First-principles data

The etch step CH3Cl(g) → CH3 (on 1 Au) + Cl (on 3 Au) (CH3Cl breaking its C-Cl bond) on (111)-oriented gold with a clean surface (lateral cell area of 1.16 nm²) was studied in rev-vdW-DF2//r2SCAN+rVV10 (remark: not checked against measurements), where its adsorption energy of the unreacted molecule (negative = exothermic) equals -0.30 eV and its reaction energy relative to the separated reactants equals -0.13 eV.
The reaction NH3(g) → NH2* + H* (dissociative adsorption) at the two atoms of one dimer (bare Ge and bare Ge) on otherwise Cl-covered Ge(001)-2×1 (2.56 nm² cell) was studied in RPBE//r2SCAN+rVV10 (remark: not checked against measurements), where its precursor-state adsorption energy before reaction (negative = bound) equals -1.27 eV and its reaction energy from separated reactants to product equals -0.50 eV.
The reaction AsH2C(CH3)3(g) → AsH2* + C(CH3)3* (dissociative adsorption; AsH2 goes to the Ga atom and C(CH3)3 to the Sb atom) at two bonded surface atoms (bare Ga and bare Sb) on GaSb(110) surface without adsorbates (1.58 nm² slab cell) was studied in ωB97M-V//r2SCAN+rVV10 (remark: not checked against measurements), where its precursor-state adsorption energy before reaction (negative = bound) equals -1.04 eV and its reaction energy from separated reactants to product equals -1.09 eV.
Within r2SCAN+rVV10, the reaction N2H4 → NHNH2* + H* (dissociative adsorption) on adsorbate-free rutile TiO2(110) (1.15 nm² slab cell) (remark: not checked against measurements; sensitive to the slab's thickness) is found to have a precursor-state adsorption energy before reaction (negative = bound) of -1.98 eV and a reaction energy from separated reactants to product of -1.49 eV.
Within RPBE//r2SCAN+rVV10, the ligand transfer Cl* + CH3COOH → CH3COO* + HCl, which hands CH3COO to a top Ni atom (originally bonded to 5 Cl) on NiCl2(10-14) (1.44 nm² cell) (remark: not checked against measurements) is found to have an adsorption energy of the unreacted molecule (negative = exothermic) of -0.34 eV, a ΔEr from isolated reactants to desorbed products of 0.63 eV, an E(adsorbed products) − E(separated reactants) of 1.00 eV and an energy to desorb the gaseous product of -0.37 eV.
Within RPBE//r2SCAN+rVV10, the etch step SOCl2(g) → Cl (on 2 Zr) + SOCl (on 1 O and 2 Zr), with the surface's Zr-O parted (SOCl2 breaking its S-Cl bond) on ZrO2(001) (monoclinic phase, bare surface) (lateral cell area of 1.07 nm²) (remark: not checked against measurements; the surface is metastable, as it has a lower form) is found to have an adsorption energy of the unreacted molecule (negative = exothermic) of 0.00 eV and a reaction energy relative to the separated reactants of -1.36 eV.
Within rev-vdW-DF2//r2SCAN+rVV10, the etch step Cl2(g) → Cl (on a further Si) + Cl (on a further Si and its neighbour Si), with the surface's Si-Si parted (the first reaction of Cl2 near the C-Si dimer bond of (*Si)2(*SiCl)CCl; C in place of the reacting Si atom) on Si(100)-2×1 with the dangling bond of every dimer atom saturated by one Cl (periodic slab with a lateral area of 1.18 nm²) (remark: not checked against measurements) is found to have an adsorption energy of the pre-reaction complex (negative if exothermic) of -0.18 eV and a product energy relative to the separated reactants of -1.38 eV.
Within RPBE//r2SCAN+rVV10, the reaction SiHMe3 → SiMe3* + H* (dissociative adsorption) on unpassivated Al(111) surface (1.10 nm² slab cell) (remark: not checked against measurements) is found to have a precursor-state adsorption energy before reaction (negative = bound) of 0.17 eV and a reaction energy from separated reactants to product of 0.86 eV.
Within r2SCAN+rVV10, the reaction NH2(g) + H* → NH3(g) (abstraction by a radical) at a surface N atom on GaN (000-1) face covered with adsorbed hydrogen (3/4 ML H, 1.05 nm² supercell) (remark: not checked against measurements) is found to have a precursor-state adsorption energy before reaction (negative = bound) of -0.46 eV, a reaction energy after desorption of the gaseous product, relative to the separated reactants of -0.09 eV, a reaction energy excluding product desorption (separated reactants to adsorbed products) of -0.55 eV and a desorption energy of the volatile product of 0.46 eV.
The reaction Ga-N-H* + AlCl3 → Ga-N-AlCl2* + HCl (next cycle's ligand exchange; following N-H* + GaMe3 → N-GaMe2* + CH4 and then N-GaMe2* + NH3 → N-GaMe(NH2)* + CH4 and then N-GaMe(NH2)* + NH3 → N-Ga(NH2)2* + CH4; the grafted Ga is bonded to one N and one NH2 of the surface) on β-Si3N4(0001) with 6.0 NH2 and 6.0 NH per nm² (1.50 nm² cell) was studied in rev-vdW-DF2//r2SCAN+rVV10 (remark: not checked against measurements), where its energy of adsorption of the unreacted species (exothermic taken as negative) equals -2.60 eV and its ΔE_rxn (separated reactants → separated products, best site found) equals -0.90 eV.
The ligand transfer O* + MoF6 → O-MoF5* + F*, which hands F to a top Y atom (originally bonded to 5 O) on bare bixbyite Y2O3(111) (1.94 nm² cell) was studied in r2SCAN+rVV10 (remark: not checked against measurements), where its adsorption energy of the unreacted molecule (negative = exothermic) equals -3.32 eV.
Within HSE06-D3(BJ)//r2SCAN+rVV10, the etch step (*O)3SiF + ClF3(g) → (*O)2SiF2 + *OClF2 (ClF3 breaking the Si-O back bond) on amorphous SiO2 with 4.1 × 10¹⁴ F atoms/cm² (cleavage of the 1.64 Å bond of the Si initially coordinated by F at 1.56 Å and O at 1.61, 1.62 and 1.64 Å, cell area 1.45 nm²) (remark: not checked against measurements; one patch of a glass that a learned potential made; one site of one small amorphous model; the surface is metastable, as it has a lower form) is found to have an adsorption energy of the pre-reaction complex (negative if exothermic) of -0.38 eV, a product energy relative to the separated reactants of -1.20 eV and an E(product) − E(separated reactants) at the best site found of -1.87 eV.
Within HSE06-D3(BJ)//r2SCAN+rVV10, the ligand transfer F* + PCl3 → Cl* + PFCl2, which hands Cl to a top Li atom (originally bonded to 5 F) on LiF(100) (lateral cell area of 1.18 nm²) (remark: not checked against measurements) is found to have an adsorption energy of the unreacted molecule (negative = exothermic) of -0.64 eV and a ΔE_rxn (separated reactants → separated products, lowest-energy surface configuration found) of -0.13 eV.
The ligand transfer F* + AlCl3 → Cl* + AlFCl2, which hands Cl to a top Hf atom (originally bonded to 5 F and 1 O) on amorphous HfO2 with 6.7×10¹⁴ F atoms/cm² (lateral cell area of 1.19 nm²) was studied in r2SCAN+rVV10 (remark: not checked against measurements; one patch of a glass that a learned potential made; the surface is metastable, as it has a lower form), where its adsorption energy of the unreacted molecule (negative = exothermic) equals -2.24 eV, its ΔEr from isolated reactants to desorbed products equals 0.01 eV, its E(adsorbed products) − E(separated reactants) equals -2.12 eV and its energy to desorb the gaseous product equals 2.13 eV.
The ligand transfer F* + BCl3 → Cl* + BFCl2, which hands Cl to a top Mg atom (originally bonded to 5 F; already with 1 Cl in place of as many F) on MgF2(110) (lateral cell area of 1.58 nm²) was studied in r2SCAN+rVV10 (remark: not checked against measurements), where its adsorption energy of the unreacted molecule (negative = exothermic) equals -1.10 eV and its E(adsorbed products) − E(separated reactants) equals -0.37 eV.
The ligand transfer F* + SiCl3(CH3) → Cl* + SiFCl2(CH3), which hands Cl to a top Sc atom (originally bonded to 5 F) on (100) ScF3 at the fivefold site (lateral cell area of 1.62 nm²) was studied in r2SCAN+rVV10 (remark: not checked against measurements), where its adsorption energy of the unreacted molecule (negative = exothermic) equals -0.82 eV, its ΔEr from isolated reactants to desorbed products equals -0.48 eV, its E(adsorbed products) − E(separated reactants) equals -1.01 eV and its energy to desorb the gaseous product equals 0.53 eV.
The etch step (*Ge)GeCl3 + HCl(g) → *GeH + GeCl4(g) (HCl breaking the last Ge-Ge back bond; once the site has reacted with 2 Cl2) on (100)-oriented Si0.5Ge0.5 with a 2×1 surface whose dimer atoms each carry one Cl (Ge site with initial bond lengths Ge–Cl 2.17, 2.17, 2.18 Å and Ge–Ge 2.57 Å, 2.57 Å bond cleaved, 1.22 nm² cell) was studied in rev-vdW-DF2//r2SCAN+rVV10 (remark: not checked against measurements; includes the strain of a crowded layer; one random arrangement of the alloy), where its adsorption energy of the pre-reaction complex (negative if exothermic) equals -0.20 eV.
Within rev-vdW-DF2//r2SCAN+rVV10, the reaction SiCl4 → SiCl3* + Cl* (dissociative adsorption) on bare Ir(111) (1.02 nm² cell) (remark: not checked against measurements) is found to have a precursor-state adsorption energy before reaction (negative = bound) of -0.84 eV, a reaction energy from separated reactants to product of -1.67 eV and an E(product, best site found) − E(separated reactants) of -1.72 eV.
The ligand transfer F* + AlCl(CH3)2 → CH3* + AlFCl(CH3), which hands CH3 to the added Zn atom (originally bonded to 5 F) on (110) surface of ZnF2 with one extra ZnF2 unit (lateral cell area of 1.65 nm²) was studied in rev-vdW-DF2//r2SCAN+rVV10 (remark: not checked against measurements), where its adsorption energy of the unreacted molecule (negative = exothermic) equals -2.09 eV.
Within r2SCAN+rVV10, the ligand transfer F* + SnCl4 → Cl* + SnFCl3, which hands Cl to a top Al atom (originally bonded to 2 O and 2 F) on fluorine-passivated α-Al2O3(0001) with 10.2 fluorine atoms per nm² (lateral cell area of 1.37 nm²) (remark: not checked against measurements; the starting site has a lower form) is found to have an adsorption energy of the unreacted molecule (negative = exothermic) of -0.72 eV, a ΔEr from isolated reactants to desorbed products of 0.52 eV, an E(adsorbed products) − E(separated reactants) of -0.67 eV and an energy to desorb the gaseous product of 1.19 eV.
Within rev-vdW-DF2//r2SCAN+rVV10, the ligand transfer F* + BCl3 → Cl* + BFCl2, which hands Cl to a top Hf atom (originally bonded to 6 F; already with 2 Cl in place of as many F) on HfF4(100) (lateral cell area of 1.52 nm²) (remark: not checked against measurements) is found to have an adsorption energy of the unreacted molecule (negative = exothermic) of -0.23 eV.
The reaction NH3(g) → NH2* + H* (dissociative adsorption) at two neighbouring top atoms (bare C and bare C) on diamond (111) face with all other surface sites capped by H atoms (0.88 nm² slab cell) was studied in ωB97M-V//r2SCAN+rVV10 (remark: not checked against measurements; a structure isn't fully relaxed; its electronic state is in doubt), where its precursor-state adsorption energy before reaction (negative = bound) equals -0.24 eV and its reaction energy from separated reactants to product equals -3.72 eV.
Within rev-vdW-DF2//r2SCAN+rVV10, the ligand transfer F* + AlCl(CH3)2 → Cl* + AlF(CH3)2, which hands Cl to the added Al atom (originally bonded to 5 F; already with 1 Cl in place of as many F) on α-AlF3 (01-12) surface with one additional AlF3 unit on it (lateral cell area of 1.92 nm²) (remark: not checked against measurements) is found to have an adsorption energy of the unreacted molecule (negative = exothermic) of -1.91 eV, a ΔEr from isolated reactants to desorbed products of 0.25 eV, an E(adsorbed products) − E(separated reactants) of -2.17 eV and an energy to desorb the gaseous product of 2.42 eV.
Within rev-vdW-DF2//r2SCAN+rVV10, the reaction N2H4(g) → N2H3* + H* (dissociative adsorption; N2H3 goes to the Al atom and H to the N atom) at two top atoms that face each other across a trough (bare Al and bare N) on clean (10-10)-oriented AlN surface (periodic cell with a 1.23 nm² cross section) (remark: not checked against measurements) is found to have an energy of adsorption of the unreacted species (exothermic taken as negative) of -2.62 eV and a reaction energy ΔE (separated reactants → product) of -3.17 eV.